## gas-phase dissociative ionization e⁻ + GaCl2(hfac) → GaCl(hfac) + Cl⁺ + 2 e⁻, hfac: hexafluoroacetylacetonato
r²SCAN-D4//ωB97X-D3(BJ) results
remark: not checked against measurements
thermodynamic threshold energy at 0 K: 17.36 eV

## bare Nb(110), reaction SiH4 → SiH3* + H* (dissociative adsorption), 1.23 nm² cell
RPBE//r²SCAN+rVV10 results
remark: not checked against measurements
reaction energy ΔE, separated reactants → product: -1.79 eV
reaction energy at the most stable site found, from separated reactants to product: -2.02 eV

## pristine (111) facet of Pt, ordered monolayer of the phosphonic acid C4H11O3P (R-PO(OH)2 → RPO3* + H2, R = butyl), grafting density 4.28 molecules/nm², 2 per simulation cell
rev-vdW-DF2 results
remark: not checked against measurements
monolayer formation energy per molecule from the uncoated substrate and the vapor (negative values favorable): -0.12 eV
SAM formation energy per area vs the unfunctionalized surface and gas-phase precursor (favorable when negative): -0.5 eV/nm²
substrate work function before coating: 5.99 eV

## hydroxylated α-Al2O3(0001) surface with 15.3 bridging OH groups per nm², C atom (bonded to 3 H and N; one of 4 alike) of intact adsorbed Zr(NEtMe)4, areal coverage of 0.73 per square nanometer
r²SCAN ΔSCF on r²SCAN+rVV10 geometries results
remark: not checked against measurements
ΔEB(C 1s) referenced to the mean of 4 C atoms bonded to 3 H and N in gas-phase TEMAZ: -1.06 eV
initial-state part of the C 1s shift (relative to C bonded to 3 H and N in gaseous Zr(NEtMe)4, a mean over 4 such atoms): -0.21 eV
final-state (screening) part of the C 1s shift (relative to C bonded to 3 H and N in gaseous Zr(NEtMe)4, a mean over 4 such atoms): -0.85 eV